Computed values

| formula | symmetry | case | method | remark | result |
|---|---|---|---|---|---|
| ordered Hf0.75Zr0.25Se2 | C2/m, no. 12 | - | PBE | - | calculated lowest direct bandgap 0.295 eV |
| CoNi4Si10 | Immm, no. 71 | - | PBEsol | - | shear modulus (VRH average) 67.62 GPa; E_Hill 178.2 GPa |
| RbLiSe | F-43m, no. 216 | - | r2SCAN | doubtful: the cell is unstable against strain in DFT | second-order elastic constant C11 35.17 GPa; second-order elastic constant C12 12.21 GPa; second-order elastic constant C44 -45.99 GPa |
| In5AlP6 | Cm, no. 8 | uniaxial strain ε = -3% along [001] | PBEsol | - | lattice parameter a 18.12 Å; b lattice parameter 4.112 Å; unit cell dimension c 7.973 Å; crystal density 4.510 g/cm3; average nearest-neighbor distance 2.467 Å; minimum distance from P to its nearest neighbors 2.360 Å |